{"formula": "SrPdGa", "sg": "P-62m, No. 189", "xc": "PET-OMat-S (machine-learned potential)", "cell volume per atom [Å³/atom]": 22.9}
{"formula": "Cu2Co2Al7", "sg": "C2/m, No. 12", "xc": "BEEF-vdW", "density of states within about 0.4 eV of the Fermi energy [states/eV per atom]": 0.363}
{"formula": "MnCo2Fe9", "sg": "P4/mmm, No. 123", "xc": "HSE06", "remark": "doubtful: the cell isn't fully relaxed", "density of states within about 0.4 eV of the Fermi energy [states/eV per atom]": 0.464, "spin polarization near the Fermi level [%]": -47.97, "maximum site-projected spin moment [μ_B]": 3.741}
{"formula": "CrAu2Ni", "sg": "I-4m2, No. 119", "case": "-3.6% strain along [110], no Poisson relaxation", "xc": "MACE-MPA-0 (machine-learned potential)", "strain energy [meV/atom]": 16.11, "σ (uniaxial, tension positive) [GPa]": -9.994}